- gaseous HSO2, name: hydridodioxosulfur: G0W0@ωB97X-D3(BJ)//ωB97X-D3(BJ) (remark: not checked against measurements) binding energy of the occupied level numbered 7 from the HOMO, degenerate sets counted once 16.4 eV, binding energy of the occupied level numbered 8 from the HOMO, degenerate sets counted once 16.8 eV, binding energy of the occupied level numbered 9 from the HOMO, degenerate sets counted once 17.0 eV, binding energy of the occupied level numbered 10 from the HOMO, degenerate sets counted once 17.7 eV, binding energy of the occupied level numbered 11 from the HOMO, degenerate sets counted once 18.3 eV, binding energy of the occupied level numbered 12 from the HOMO, degenerate sets counted once 21.9 eV
- gaseous LaCl2(OMe), name: dichloro(methoxo)lanthanum: G0W0@ωB97X-D3(BJ)//ωB97X-D3(BJ) (remark: not checked against measurements) binding energy of the occupied level numbered 7 from the HOMO, degenerate sets counted once 11.8 eV, binding energy of the occupied level numbered 8 from the HOMO, degenerate sets counted once 14.7 eV, binding energy of the occupied level numbered 9 from the HOMO, degenerate sets counted once 15.5 eV, binding energy of the occupied level numbered 10 from the HOMO, degenerate sets counted once 21.6 eV, binding energy of the occupied level numbered 11 from the HOMO, degenerate sets counted once 23.0 eV, binding energy of the occupied level numbered 12 from the HOMO, degenerate sets counted once 26.4 eV
- gaseous SnH2Ph, name: dihydrido(phenyl)tin: G0W0@ωB97X-D3(BJ)//ωB97X-D3(BJ) (remark: not checked against measurements) binding energy of the occupied level numbered 7 from the HOMO, degenerate sets counted once 11.7 eV, binding energy of the occupied level numbered 8 from the HOMO, degenerate sets counted once 12.3 eV, binding energy of the occupied level numbered 9 from the HOMO, degenerate sets counted once 12.7 eV, binding energy of the occupied level numbered 10 from the HOMO, degenerate sets counted once 13.4 eV, binding energy of the occupied level numbered 11 from the HOMO, degenerate sets counted once 14.6 eV, binding energy of the occupied level numbered 12 from the HOMO, degenerate sets counted once 15.0 eV
- gaseous ZrCpF, name: (cyclopentadienyl)fluorozirconium: G0W0@ωB97X-D3(BJ)//ωB97X-D3(BJ) (remark: not checked against measurements) binding energy of the occupied level numbered 7 from the HOMO, degenerate sets counted once 14.1 eV, binding energy of the occupied level numbered 8 from the HOMO, degenerate sets counted once 14.2 eV, binding energy of the occupied level numbered 9 from the HOMO, degenerate sets counted once 18.0 eV, binding energy of the occupied level numbered 10 from the HOMO, degenerate sets counted once 18.4 eV, binding energy of the occupied level numbered 11 from the HOMO, degenerate sets counted once 22.9 eV, binding energy of the occupied level numbered 12 from the HOMO, degenerate sets counted once 27.2 eV
- gaseous Sn(OH)3, name: trihydroxotin: G0W0@ωB97X-D3(BJ)//ωB97X-D3(BJ) (remark: not checked against measurements) binding energy of the occupied level numbered 7 from the HOMO, degenerate sets counted once 14.0 eV, binding energy of the occupied level numbered 8 from the HOMO, degenerate sets counted once 16.5 eV, binding energy of the occupied level numbered 9 from the HOMO, degenerate sets counted once 17.9 eV, binding energy of the occupied level numbered 10 from the HOMO, degenerate sets counted once 30.3 eV, binding energy of the occupied level numbered 11 from the HOMO, degenerate sets counted once 30.8 eV
- gaseous Cr(CO)4(N2), name: tetracarbonyl(dinitrogen)chromium: G0W0@ωB97X-D3(BJ)//ωB97X-D3(BJ) (remark: not checked against measurements) binding energy of the occupied level numbered 7 from the HOMO, degenerate sets counted once 16.0 eV, binding energy of the occupied level numbered 8 from the HOMO, degenerate sets counted once 16.5 eV, binding energy of the occupied level numbered 9 from the HOMO, degenerate sets counted once 17.1 eV, binding energy of the occupied level numbered 10 from the HOMO, degenerate sets counted once 18.4 eV, binding energy of the occupied level numbered 11 from the HOMO, degenerate sets counted once 19.0 eV, binding energy of the occupied level numbered 12 from the HOMO, degenerate sets counted once 20.2 eV
- gaseous MoOCl3, name: trichlorooxomolybdenum: G0W0@ωB97X-D3(BJ)//ωB97X-D3(BJ) (remark: not checked against measurements) binding energy of the occupied level numbered 7 from the HOMO, degenerate sets counted once 13.1 eV, binding energy of the occupied level numbered 8 from the HOMO, degenerate sets counted once 13.7 eV, binding energy of the occupied level numbered 9 from the HOMO, degenerate sets counted once 14.0 eV, binding energy of the occupied level numbered 10 from the HOMO, degenerate sets counted once 14.2 eV, binding energy of the occupied level numbered 11 from the HOMO, degenerate sets counted once 14.2 eV, binding energy of the occupied level numbered 12 from the HOMO, degenerate sets counted once 15.2 eV
- gaseous Sc(OH)2, name: dihydroxoscandium: G0W0@ωB97X-D3(BJ)//ωB97X-D3(BJ) (remark: not checked against measurements) binding energy of the occupied level numbered 7 from the HOMO, degenerate sets counted once 38.6 eV, binding energy of the occupied level numbered 8 from the HOMO, degenerate sets counted once 39.1 eV
- gaseous OsO2Cl, name: chlorodioxoosmium: G0W0@ωB97X-D3(BJ)//ωB97X-D3(BJ) (remark: not checked against measurements) binding energy of the occupied level numbered 7 from the HOMO, degenerate sets counted once 13.4 eV, binding energy of the occupied level numbered 8 from the HOMO, degenerate sets counted once 13.4 eV, binding energy of the occupied level numbered 9 from the HOMO, degenerate sets counted once 13.9 eV, binding energy of the occupied level numbered 10 from the HOMO, degenerate sets counted once 14.8 eV, binding energy of the occupied level numbered 11 from the HOMO, degenerate sets counted once 15.2 eV, binding energy of the occupied level numbered 12 from the HOMO, degenerate sets counted once 15.5 eV
- gaseous Mo(NtBu)2(OH), name: bis(tert-butylimido)(hydroxo)molybdenum: G0W0@ωB97X-D3(BJ)//ωB97X-D3(BJ) (remark: not checked against measurements) binding energy of the occupied level numbered 7 from the HOMO, degenerate sets counted once 11.8 eV, binding energy of the occupied level numbered 8 from the HOMO, degenerate sets counted once 11.9 eV, binding energy of the occupied level numbered 9 from the HOMO, degenerate sets counted once 12.0 eV, binding energy of the occupied level numbered 10 from the HOMO, degenerate sets counted once 12.2 eV, binding energy of the occupied level numbered 11 from the HOMO, degenerate sets counted once 12.2 eV, binding energy of the occupied level numbered 12 from the HOMO, degenerate sets counted once 12.3 eV
- gaseous C5F12, name: perfluoropentane: G0W0@ωB97X-D3(BJ)//ωB97X-D3(BJ) binding energy of the occupied level numbered 7 from the HOMO, degenerate sets counted once 17.2 eV, binding energy of the occupied level numbered 8 from the HOMO, degenerate sets counted once 17.5 eV, binding energy of the occupied level numbered 9 from the HOMO, degenerate sets counted once 17.9 eV, binding energy of the occupied level numbered 10 from the HOMO, degenerate sets counted once 18.2 eV, binding energy of the occupied level numbered 11 from the HOMO, degenerate sets counted once 19.8 eV
- gaseous GaEtCl, name: chloro(ethyl)gallium: G0W0@ωB97X-D3(BJ)//ωB97X-D3(BJ) (remark: not checked against measurements) binding energy of the occupied level numbered 7 from the HOMO, degenerate sets counted once 13.5 eV, binding energy of the occupied level numbered 8 from the HOMO, degenerate sets counted once 14.0 eV, binding energy of the occupied level numbered 9 from the HOMO, degenerate sets counted once 15.1 eV, binding energy of the occupied level numbered 10 from the HOMO, degenerate sets counted once 15.6 eV, binding energy of the occupied level numbered 11 from the HOMO, degenerate sets counted once 20.5 eV, binding energy of the occupied level numbered 12 from the HOMO, degenerate sets counted once 24.1 eV
- gaseous GaMe(SiMe3), name: methyl(trimethylsilyl)gallium: G0W0@ωB97X-D3(BJ)//ωB97X-D3(BJ) (remark: not checked against measurements) binding energy of the occupied level numbered 7 from the HOMO, degenerate sets counted once 13.7 eV, binding energy of the occupied level numbered 8 from the HOMO, degenerate sets counted once 13.8 eV, binding energy of the occupied level numbered 9 from the HOMO, degenerate sets counted once 14.4 eV, binding energy of the occupied level numbered 10 from the HOMO, degenerate sets counted once 14.6 eV, binding energy of the occupied level numbered 11 from the HOMO, degenerate sets counted once 15.7 eV, binding energy of the occupied level numbered 12 from the HOMO, degenerate sets counted once 21.6 eV
- gaseous Ir(C4H6), name: (butadiene)iridium: G0W0@ωB97X-D3(BJ)//ωB97X-D3(BJ) (remark: not checked against measurements) binding energy of the occupied level numbered 7 from the HOMO, degenerate sets counted once 9.7 eV, binding energy of the occupied level numbered 8 from the HOMO, degenerate sets counted once 10.2 eV, binding energy of the occupied level numbered 9 from the HOMO, degenerate sets counted once 10.8 eV, binding energy of the occupied level numbered 10 from the HOMO, degenerate sets counted once 12.3 eV, binding energy of the occupied level numbered 11 from the HOMO, degenerate sets counted once 13.5 eV, binding energy of the occupied level numbered 12 from the HOMO, degenerate sets counted once 13.8 eV
- gaseous Os(OH)4, name: tetrahydroxoosmium: G0W0@ωB97X-D3(BJ)//ωB97X-D3(BJ) (remark: not checked against measurements; a ground state's spin is unsure) binding energy of the occupied level numbered 7 from the HOMO, degenerate sets counted once 12.2 eV, binding energy of the occupied level numbered 8 from the HOMO, degenerate sets counted once 12.8 eV, binding energy of the occupied level numbered 9 from the HOMO, degenerate sets counted once 12.9 eV, binding energy of the occupied level numbered 10 from the HOMO, degenerate sets counted once 13.2 eV, binding energy of the occupied level numbered 11 from the HOMO, degenerate sets counted once 13.7 eV, binding energy of the occupied level numbered 12 from the HOMO, degenerate sets counted once 14.1 eV
- gaseous TaCl4(NEt2), name: tetrachloro(diethylamido)tantalum: G0W0@ωB97X-D3(BJ)//ωB97X-D3(BJ) (remark: not checked against measurements) binding energy of the occupied level numbered 7 from the HOMO, degenerate sets counted once 13.3 eV, binding energy of the occupied level numbered 8 from the HOMO, degenerate sets counted once 13.4 eV, binding energy of the occupied level numbered 9 from the HOMO, degenerate sets counted once 13.6 eV, binding energy of the occupied level numbered 10 from the HOMO, degenerate sets counted once 13.8 eV, binding energy of the occupied level numbered 11 from the HOMO, degenerate sets counted once 14.0 eV, binding energy of the occupied level numbered 12 from the HOMO, degenerate sets counted once 14.2 eV